Task: estimate the LAK on r²SCAN geometries result for a Ga atom (bonded to 6 O; 4.00 Å from the defect) at an O vacancy (charge +2; the missing O was bonded to 2 In, 1 Ga and 1 Zn; nearest metals In at 2.0 Å, Zn at 2.1 Å, Ga at 2.3 Å, In at 2.8 Å and In at 2.8 Å) in amorphous InGaZnO4 (cooled at 3 K/ps) (remark: such values missed their lab check; a learned potential made the glass; includes a lasting rearrangement of the glass).
Answer: ⁷¹Ga C_Q -14.2 MHz